Computed values

formula	symmetry	method	result
K3Tl3SnBr8	R-3m	r²SCAN+rVV10 shifted to the HSE06 gap	refractive index in the long-wavelength limit 1.91; ε_∞ 3.66; refractive index at a wavelength of 589 nm 1.98; birefringence Δn at long wavelengths 0.021; birefringence at 589 nm 0.025; Abbe number V_d 18
tetragonal Ti4WCo5	P4/mmm	r²SCAN	absorption cross section per unit volume of a small sphere in water from 400 to 700 nm 7.8 μm²/μm³; absorption cross section per unit volume of a small sphere in water from 700 to 1350 nm 5.3 μm²/μm³
orthorhombic Ca2La2Y3	Cmmm	r²SCAN	magnetic moment per atom 0.00 μB/atom
orthorhombic V2Pd8Cu	Immm	r²SCAN	d_NN(V–Pd) 2.54 Å; d_NN(Pd–Cu) 2.59 Å